DFT results

Calculations on the 4H polytype of SiC (P6₃mc) with gallium substituted for 2.08% of its silicon atoms (1.0×10²¹ dopants per cm³) (neutral dopant in a periodic supercell, hexagonal site with 4 C neighbors, undoped r2SCAN lattice parameters, 3m site symmetry, without SOC) with HSE06 on r2SCAN geometries (remark: this method missed its lab check; another form is close in energy, and other methods may prefer it) yield an optical effective mass of the holes of 1.08 m_e and a unscreened plasma energy of 1.13 eV. With one-shot HSE06 on r2SCAN+rVV10 orbitals and geometries, we obtain for a t-ZrO2 (110) slab in vacuum (P42/nmc, 6 cation layers) (2 O replaced with 2 NH per face per 26 Å² surface unit cell, indices based on a 3.6 × 3.6 × 5.2 Å unit cell) (remark: not checked against measurements; it may have no barrier to the lower form; sensitive to the arrangement of H; only metastable; the k-mesh can miss a band edge) an ionisation energy (mean of both faces) of 6.25 eV, an electron affinity (mean of both faces) of 2.00 eV and a computed band gap (counting any surface states) of 4.25 eV. Calculations on a surface Cu atom (bonded to 9 Cu, and to S of the adsorbate; 0.1 Å above the adsorbate-free surface's top heavy atom; one of 2 alike) beside the adsorbed product of the step EtSH → SEt* + H* (EtSH dissociates at a bond to H) on uncovered (111) face of copper (surface coverage 1.14 nm⁻²) with RPBE ΔSCF on r2SCAN+rVV10 geometries (remark: its lab check passed, but had no case like this; the product may have lower forms) yield a core-level Cu 2p3/2 binding energy (from the Fermi level, calibrated to one measured line) of 932.74 eV and a core-level Cu 2p3/2 binding-energy shift (relative to the substrate's own line) of -0.07 eV. Calculations on a two-atom system of uncharged Mg and Ar in free space (different orbitals for different spins, lowest state found) with scalar-relativistic r2SCAN yield a net number of unpaired spins (1.8 Å apart) of 0.00, a net number of unpaired spins (2 Å apart) of 0.00, a net number of unpaired spins (2.2 Å apart) of 0.00, a net number of unpaired spins (2.4 Å apart) of 0.00, a net number of unpaired spins (2.6 Å apart) of 0.00 and a net number of unpaired spins (2.8 Å apart) of 0.00.